DFT (PBEsol) gives the (010) surface of Ba2SrWO6 (C2/m) (6.0 Å film) a CBM depth below vacuum of 1.93 eV.
HSE06 hybrid DFT predicts that the (110) surface plane of LaZnSi (lanthanum zinc silicide) (I41md, No. 109) (7.5 Å thick) has a calculated bandgap energy of 0.00 eV.
DFT-LDA gives the (100) surface plane of Zr2Ti2BiSb (zirconium titanium bismuth antimonide) (I4mm, No. 107) (4.0 Å thick) a mean density of states in a window of roughly ±0.2 eV centred on E_F of 1.398 states/eV per atom.
DFT-LDA gives Sn2TiS4Se2 (C2/m, No. 12) a mean density of states in a window of roughly ±0.4 eV centred on E_F of 0.214 states/eV per atom.
DFT (PBEsol) gives the (110) surface plane of Ca-La-Y compound Ca2LaY (P4mm, No. 99) (7.9 Å thick) a surface energy of 0.71 J/m².
r2SCAN meta-GGA gives the Zr-Ru-Li compound Zr3RuLi2 (P4/mmm, No. 123) a cell volume per atom of 18.3 Å³ per atom.
DFT (PBEsol) predicts that a neutral Al-on-Ni antisite defect (site 1 of 3) in Co-Ni-Cu-Al compound CoNi3Cu2Al6 (Amm2, No. 38) (24-atom supercell, elemental reference states) has a defect formation enthalpy ΔH_f of 1.87 eV.
rVV10 predicts that WMoSe2Te2 (Cm, No. 8) has a cell volume per atom of 24.2 Å³ per atom.
BEEF-vdW gives the La-Cu-In compound LaCuIn (P31m, No. 157) a mean density of states in a window of roughly ±0.4 eV centred on E_F of 0.697 states/eV per atom.
r2SCAN meta-GGA gives a substitutional Li impurity at the Ti site in Ti-Cr compound TiCr2 (Fd-3m, No. 227) (site fraction 1/8) a mean density of states in a window of roughly ±0.4 eV centred on E_F of 0.847 states/eV per atom.
HSE06+D3 predicts that a nanosheet of Bi2Sb4S3Te6 (Cm, No. 8) (layer count 2) has an energy of cleavage of 0.24 J/m².
DFT-LDA gives Zn3GaO4 (zinc gallium oxide) (I-42m, No. 121) a mean density of states in a window of roughly ±0.4 eV centred on E_F of 0.107 states/eV per atom.
HSE06 hybrid DFT predicts that TaNbAu (P4/nmm) has a mean density of states in a window of roughly ±0.4 eV centred on E_F of 0.534 states/eV per atom and a Nb2Au–Ta2Au mixing energy (P4/nmm endmembers as reference) of -5.732 meV/atom.
SCAN+rVV10 gives a nanosheet of PtTa2S6 (platinum tantalum sulfide) (C2/m, No. 12) (1 ML) an electron work function of 5.67 eV.
PBEsol+DMFT predicts that NbV3Te8 (niobium vanadium telluride) (R-3m, No. 166) has a largest long-lived d-shell local moment in the paramagnetic state of 1.164 Bohr magnetons, a maximum instantaneous local moment of a d shell of 2.193 Bohr magnetons and a quasiparticle mass enhancement 1/Z of 2.038.
r2SCAN meta-GGA predicts that a neutral Cr vacancy (6-fold site) in Cr3GaC2 (chromium gallium carbide) (P63/mmc, No. 194) (48-atom simulation cell) has a mean density of states in a window of roughly ±0.4 eV centred on E_F of 0.452 states/eV per atom, a spin polarization ratio near the Fermi energy of 49.92 %, a total spin moment m_s of the cell of 38.09 Bohr magnetons and a max. atomic spin moment m_s of 1.923 Bohr magnetons.